When a C atom (in C4H10O2Sb; bonded to 3 H and C; one of 2 alike) of the adsorbed product of the step O-H* + Sb(OEt)3 → O-Sb(OEt)2* + EtOH on hydroxylated (0001) surface of α-Al2O3 with a bridging OH density of 15.3 nm⁻² (adsorbate coverage of 0.73 per nm²) is calculated with PBEsol ΔSCF on r2SCAN+rVV10 geometries (remark: not checked against measurements; the product may have lower forms; less sure, as electrons probably drifted into a level that the hole pulls down), the core-level C 1s binding-energy shift (relative to C bonded to 3 H and C in gaseous Sb(OEt)3) is -1.15 eV.

When Mn on N's site in V2N (space group P-31m) (the lowest of the inequivalent sites, rich limits set by the pure elements or spontaneous vacancies, ignoring other compounds) is calculated with RPBE on r2SCAN geometries (remark: not checked against measurements), the dissolution energy of Mn from bulk Mn (V-rich) is 2.53 eV and the dissolution energy of Mn from bulk Mn (N-rich) is 5.08 eV.